Compound	Symmetry	Case	Functional	Remark	Result
Rb3CoH6	Fm-3m	-	HSE	-	calculated energy band gap 4.44 eV
Al2 Cr1 O8 Te1	Cmmm	-	r²SCAN	-	density 5.204 g/cm³; average nearest-neighbour interatomic distance 1.896 Å; lattice constant a 6.175 Å; b-axis lattice constant 6.359 Å; c-axis length 5.875 Å; mean distance between the aluminum site and the 6 closest atoms 1.906 Å
Si4AsN3O2	P1	P1 order with 42% unlike pairs	GGA-PBEsol	-	configurational energy relative to the ordered P1 structure containing 54% unlike pairs -22.78 meV per atom
Au3 Lu2 Y1	P4/mmm	-	HSE	doubtful: it includes the strain energy of another functional's geometry	formation energy per atom -0.89 eV per atom
Al2 Mg2 S6 Zn1	C2/m	-	PET-OMat-S (machine-learned potential)	-	lowest zone-centre optic mode frequency (negative when imaginary) 56.67 cm-1
PtCoO2	R-3m	+3.38% shear strain between [1-100] and [0001]	r²SCAN	-	electronic DOS in a window of about ±0.2 eV centered on the Fermi energy 0.119 states/eV per atom; elastic strain energy 3.138 meV per atom; shearing stress 2.913 GPa
Co4Pd5	I4/mmm	-	GGA-PBEsol	-	magnetic moment 0.97 μB/atom
C5FeSe5	C2/c	-	r²SCAN	-	m_h* (harmonic average over directions) 1.204 m_0